Ag1 Cd1 Hg1 In1 S4 in Pc, no. 7
functional: r2SCAN+rVV10
shear modulus G: 14 GPa
Young modulus: 39 GPa

Fe3 Zn1 in Pm-3m, no. 221
functional: revTPSS
calculated band gap: 0.0 eV

Hf2 O8 Si1 Ti1 in I-4, no. 82
functional: r2SCAN meta-GGA
ρ: 7.62 g/cm^3
formation energy with respect to competing phases: 40 meV per atom
atomisation energy per atom: 7.20 eV atom⁻¹

Ba3 Ga3 N5 in P-1, no. 2
functional: HSE06 hybrid DFT
formation enthalpy: -0.5 eV atom⁻¹